DFT results

At the r2SCAN level, Ge (Fd-3m) ([111] tensile test at a constant confining pressure of 8 GPa, other stresses relaxed, stress and strain measured from the hydrostatically compressed state) shows a bond length d of the most stretched Ge–Ge pair at a tensile strain of 12.5% of 2.588 Å, a bond length d of the most stretched Ge–Ge pair at a tensile strain of 15% of 2.637 Å, a bond length d of the most stretched Ge–Ge pair at a tensile strain of 17.5% of 2.685 Å, a bond length d of the most stretched Ge–Ge pair at a tensile strain of 20% of 2.734 Å, a bond length d of the most stretched Ge–Ge pair at a tensile strain of 22.5% of 2.786 Å and a bond length d of the most stretched Ge–Ge pair at a tensile strain of 25% of 2.833 Å.